Computed values

We ran r²SCAN+rVV10 on NpHIBr (space group R3m) and found that its calculated 1L band gap is 1.81 eV, its calculated minimum vertical band gap of the free-standing layer is 1.84 eV and its calculated single-layer band gap including spin-orbit interaction is 1.57 eV.